formula & case & functional & remark & net spin moment (charge state +3) [μB] \\
\hline
substitutional C on the Si site with added F near the SiO2/4H-SiC{0001} interface & 3.2 Å into the 4H-SiC from interface 1, the Si face, (0001), of 4H-SiC against SiO2 & HSE06 & one site in one model & 0.00 \\